DFT results

Rh2Pt [Immm] was studied in r²SCAN+D3(BJ)-ATM, where its volume equals 14.2 Å3/atom. Within GGA-PBEsol, Ti5CrSe6 [P-31m] is found to have a volume of 16.5 Å3/atom. Within r²SCAN, L12 TiNi3 [Pm-3m] is found to have a lowest optical phonon frequency at Γ (imaginary shown as negative) of 204.5 1/cm. Within EAM (force field), Cu3Ag [P-6m2] is found to have a Hill shear modulus of 23.27 GPa, an isotropic Young's modulus in the Voigt–Reuss–Hill (VRH) scheme of 65.39 GPa, an elastic stiffness coefficient c11 of 138.8 GPa, an elastic stiffness coefficient c12 of 106.6 GPa, an elastic stiffness coefficient c13 of 86.44 GPa and an elastic stiffness coefficient c33 of 206.0 GPa. Within r²SCAN+D3(BJ)-ATM, LaLu3Se4F4 [Imm2] is found to have a volume of 18.2 Å3/atom. VNi6In [P4/mmm] was studied in PET-OMat-S (machine-learned potential), where its formation enthalpy equals -0.18 eV/atom. Bi2O2S [C2/c] was studied in GGA-PBEsol, where its unit-cell edge length a equals 9.873 Å, its cell length b equals 6.562 Å, its length of lattice vector c equals 6.808 Å, its density ρ equals 8.614 g/cm³, its mean distance to the closest neighbouring atom equals 2.335 Å and its β angle of the conventional unit cell equals 122.6 deg. Within HSE03, Hf2Ti2BiSb [I4mm] is found to have a N(E) within ~0.4 eV of E_F of 0.535 states/eV per atom.